First-principles data

Compound, Symmetry, System, Theory, Remark, Result
a-InGaZnO4 cooled at a rate of 270 × 10¹² K/s, -, "O atom (bonded to 1 In, 1 Ga and 2 Zn; 3.71 Å from the defect) at interstitial H (charge -1; as a hydroxyl; nearest metals Zn at 2.6 Å, In at 2.6 Å, In at 2.7 Å, Ga at 3.0 Å and In at 3.4 Å)", HSE06 on r2SCAN geometries, "such values missed their lab check; a learned potential made the glass; metals trap two of the electrons, and in HSE06 such forms are almost never as stable as charge +1; the sign means little, as η is near 1", quadrupole coupling C_Q of ¹⁷O -3.61 MHz
α-quartz SiO2, P3221, "C on Si's site next to C on Si's site, charge +1, spin 1/2, about C1 symmetry, nucleus: O with 2 Si at 1.61 Å, 2.61 Å from the atom with the most spin", r2SCAN on HSE06 geometries, -, quadrupole coupling eQVzz/h of ¹⁷O -5.01 MHz; net spin on the atom (in its Voronoi cell) 0.045 electrons